Calculated properties

gaseous SnBrI3, name: bromotriiodotin by binary-encounter-Bethe (BEB) theory on Hartree-Fock orbitals with an ωB97M-V threshold (remark: this method missed its lab check) => peak total electron-impact ionization cross section 22.1 Å²
zircon (ZrSiO4), La–N defect pair (La_{Zr}–N_{O}), lowest-energy structure taken separately for each charge by DD-r²SCAN (remark: the pair may not be bound; the supercell may bias an open shell's anisotropy; not checked against measurements) => lowest principal value of the elastic dipole (positive if it expands the crystal) (charge -1, Fermi level at the valence band top) 27.0 eV, middle principal value of the elastic dipole (positive if it expands the crystal) (charge -1, Fermi level at the valence band top) 29.7 eV, highest principal value of the elastic dipole (positive if it expands the crystal) (charge -1, Fermi level at the valence band top) 32.1 eV
amorphous In-Ga-Zn oxide (In:Ga:Zn = 1:4:1), Ga atom (bonded to 4 O; to 5 O without the defect; 2.19 Å from the defect) at an O vacancy (charge 0; the missing O was bonded to 2 Ga and 1 Zn; nearest metals Ga at 1.6 Å, Zn at 1.7 Å, Ga at 2.2 Å, Ga at 2.6 Å and In at 3.3 Å) by HSE06 on r²SCAN geometries (remark: such values missed their lab check; a learned potential made the glass) => quadrupole coupling C_Q of ⁷¹Ga 21.9 MHz
wurtzite aluminum nitride in #186, Be–vacancy defect pair (Be_{Al}–V_{N}), charge 0, Cs symmetry, atom: the defect's Be, with 3 N as neighbours by r²SCAN => single-atom (Einstein) wavenumber (stiffest axis, with all other atoms held) 658 cm-1, single-atom (Einstein) wavenumber (middle axis, with all other atoms held) 646 cm-1, single-atom (Einstein) wavenumber (softest axis, with all other atoms held) 490 cm-1
MoC in P-6m2, Be on Mo's site by r²SCAN => Bader charge of Be 1.62 e, magnetic moment of Be 0 μB, relaxation volume -2.1 Å³, shortest Be-C distance 2.04 Å, shortest Be-Mo distance 2.47 Å
α-cristobalite SiO2(101) with 4.9 single silanols per nm², band of the symmetric Hf-O stretch of O bonded to C and Hf (one mode per cell) at the reacting site after the step O-Hf(OMe)3* → O-HfH(OMe)2* + H2C=O (earlier: Hf(OMe)4 monomer binds at O-H and loses OMe as MeOH), 1.6 nm² cell by r²SCAN+rVV10 (remark: the product may have lower forms) => mean length of the stretching bonds 1.972 Å, Cartesian force constant between the bond's two atoms (along the bond) 17.0 eV/Å²
a shorted capacitor of polar (Pca21) Hf0.5Zr0.5O2 (001) between Mo(110) electrodes, 8 cation planes thick, ordered alloy, bcc Mo strained to fit the film, abrupt single-domain model, polarization counted from cubic fluorite, polarized from bottom to top, with one added H atom between cation planes 3 and 4 from the bottom, one per 79 Å², neutral cell, planes counted from the interface that the polarization points away from by r²SCAN+rVV10 (remark: not checked against measurements) => mean cation Bader charge in cation plane 1 2.43 e, mean cation Bader charge in cation plane 2 2.67 e, mean cation Bader charge in cation plane 3 2.67 e, mean cation Bader charge in cation plane 4 2.67 e, mean cation Bader charge in cation plane 5 2.67 e, mean cation Bader charge in cation plane 6 2.67 e
polar orthorhombic (Pca21) HfO2 with Pr on 6.25% of the cation sites and compensating vacancies on 1.56% of the O sites, stress-free, one quasi-random Hf30Pr2O63 cell, uniform polarization reversal through the tetragonal structure by r²SCAN+rVV10 (remark: not checked against measurements; the tetragonal structure is distorted) => switching barrier 61.7 meV per formula unit, energy of the reversed state relative to the start, with the dopants left in place 39.8 meV per formula unit, spontaneous polarization (half the charge switched along c) 48.4 μC/cm²